Crystal  System  Functional  Remark  Quadrupole coupling C_Q of ¹⁷O [MHz]  Field-gradient asymmetry η
glassy InGaZnO4  O atom (bonded to 1 In, 1 Ga and 2 Zn; 3.24 Å from the defect) at an O vacancy (charge 0; the missing O was bonded to 1 In, 1 Ga and 2 Zn; nearest metals Ga at 1.7 Å, Zn at 1.8 Å, Zn at 2.3 Å, In at 2.4 Å and Zn at 3.2 Å)  DFT-r2SCAN  such values missed their lab check; a learned potential made the glass; the sign means little, as η is near 1  1.33  0.95